First-principles data

| Crystal | Case | Theory | Remark | Dissociation energy at 0 K [eV] |
|---|---|---|---|---|
| fragmentation of gas-phase TiF2(NH3)⁺ to NH3⁺ and neutral TiF2 | - | ωB97M-V//ωB97X-D3(BJ) | not checked against measurements | 4.88 |
| the gas-phase dissociation IrF3Cl⁻ → IrF2Cl + F⁻ | - | ωB97M-V//ωB97X-D3(BJ) | not checked against measurements | 4.51 |
| gas-phase dissociation AlH(NMe2)⁻ → Al(NMe2) + H⁻ | - | ωB97M-V//ωB97X-D3(BJ) | not checked against measurements | 2.00 |
| gas-phase dissociation Me2S2⁻ → CH3SSCH2 + H⁻ | parent molecule: dimethyl disulfide | ωB97M-V//ωB97X-D3(BJ) | not checked against measurements | 3.36 |
| the gas-phase dissociation SiEt(OMe)⁺ → Si(OMe) + C2H5⁺ | - | ωB97M-V//ωB97X-D3(BJ) | not checked against measurements | 3.24 |
| gas-phase dissociation GeMe2Cl⁻ → GeMeCl + CH3⁻ | - | ωB97M-V//ωB97X-D3(BJ) | not checked against measurements | 3.66 |
| the gas-phase dissociation InMe(NMe3)⁺ → InMe⁺ + NMe3 | - | ωB97M-V//ωB97X-D3(BJ) | not checked against measurements | 1.46 |
| gas-phase dissociation AuMe3⁻ → AuMe2 + CH3⁻ | - | ωB97M-V//ωB97X-D3(BJ) | not checked against measurements | 2.96 |
| reaction In(NH3)⁺(g) → In⁺(g) + NH3(g) | - | ωB97M-V//ωB97X-D3(BJ) | not checked against measurements | 1.09 |
| gas-phase dissociation Zr(vinyl)(OMe)3⁻ → Zr(OMe)3 + C2H3⁻ | - | ωB97M-V//ωB97X-D3(BJ) | not checked against measurements; the ion is at best metastable | 2.43 |
| loss of O⁻ from gaseous CrOCl4⁻ to give CrCl4 | - | ωB97M-V//ωB97X-D3(BJ) | not checked against measurements | 5.65 |
| gas-phase dissociation Ta(NtBu)H2⁻ → Ta(NtBu)H + H⁻ | - | ωB97M-V//ωB97X-D3(BJ) | not checked against measurements; a ground state's spin is unsure; spin-contaminated; lacks the spin-orbit correction | 3.49 |